| formula | theory | remark | result |
|---|---|---|---|
| face-centered cubic Pt (111)/rhombohedral Bi₂Se₃ (0001) junction | r2SCAN+rVV10 | this method failed a lab check: work of separation | work of separation W_sep 1.15 J/m^2 |
| orthorhombic SnS (100)/cotunnite-type BaH₂ (001) junction, fit 2 | r2SCAN+rVV10 | - | work of separation W_sep 0.466 J/m^2; shortest interatomic distance across the interface 2.01 Å; interface dipole potential 1.47 eV |
| I41/amd Sn(100) on R-3m Bi(01-12) | r2SCAN+rVV10 | - | work of separation W_sep 0.741 J/m^2; shortest interatomic distance across the interface 3.20 Å; work function difference (Sn minus Bi) 0.0424 eV |
| orthorhombic PbBr₂ (100)/cubic SrSe (100) junction | r2SCAN+rVV10 | - | work of separation W_sep 0.584 J/m^2; shortest interatomic distance across the interface 2.85 Å; interface dipole potential 1.93 eV |
| rhombohedral RbHoS₂ (101̄4)/trigonal SnS₂ (0001) junction | r2SCAN+rVV10 | - | work of separation W_sep 0.278 J/m^2; shortest interatomic distance across the interface 3.30 Å; interface dipole potential -0.524 eV |
| α-Al (111)/face-centered cubic Ag (111) junction | r2SCAN+rVV10 | - | work of separation W_sep 1.98 J/m^2; shortest interatomic distance across the interface 2.59 Å; work function difference (Al minus Ag) -0.459 eV |
| P4/nmm LaCuOS(102) on Pnma MoO3(100) | r2SCAN+rVV10 | - | work of separation W_sep 0.842 J/m^2; shortest interatomic distance across the interface 2.47 Å; interface dipole potential -2.39 eV |
| tetragonal ZrS (001)/fcc Cu (110) junction, fit 4 | r2SCAN+rVV10 | - | work of separation W_sep 1.48 J/m^2; shortest interatomic distance across the interface 2.22 Å; work function difference (ZrS minus Cu) -1.13 eV |
| hexagonal AlN (112̄0)/orthorhombic Rh₂O₃ (100) junction | r2SCAN+rVV10 | - | work of separation W_sep 3.74 J/m^2; shortest interatomic distance across the interface 1.85 Å; interface dipole potential -0.0919 eV |
| tetragonal MgF₂ (101)/orthorhombic PtF₄ (010) junction | r2SCAN+rVV10 | - | work of separation W_sep 0.452 J/m^2; shortest interatomic distance across the interface 1.96 Å; interface dipole potential -3.60 eV |
| R-3m LiRhO2(0001) on P-3m1 MgCl2(0001) | r2SCAN+rVV10 | - | work of separation W_sep 0.272 J/m^2; shortest interatomic distance across the interface 2.55 Å; interface dipole potential 0.182 eV |
| NaCl-type PaAs (100)/face-centered cubic Au (100) junction | r2SCAN+rVV10 | - | work of separation W_sep 2.26 J/m^2; shortest interatomic distance across the interface 3.13 Å; work function difference (PaAs minus Au) -1.90 eV |
| hexagonal GaS (0001)/cubic MgS (100) junction | r2SCAN+rVV10 | - | work of separation W_sep 0.244 J/m^2; shortest interatomic distance across the interface 3.51 Å; interface dipole potential -0.0669 eV |
| tetragonal SrAu₂O₄ (100)/hexagonal ZnO (101̄0) junction | r2SCAN+rVV10 | - | work of separation W_sep 1.44 J/m^2; shortest interatomic distance across the interface 1.95 Å; interface dipole potential 0.000598 eV |
| C2/c BiO2(100) on Cmce Bi2TeO6(010) | r2SCAN+rVV10 | - | work of separation W_sep 0.874 J/m^2; shortest interatomic distance across the interface 2.25 Å; interface dipole potential -2.17 eV |
| P6/mmm YCo5(11-21) on P213 CoSi(100) | r2SCAN+rVV10 | - | work of separation W_sep 4.22 J/m^2; shortest interatomic distance across the interface 2.23 Å; work function difference (YCo₅ minus CoSi) -0.589 eV |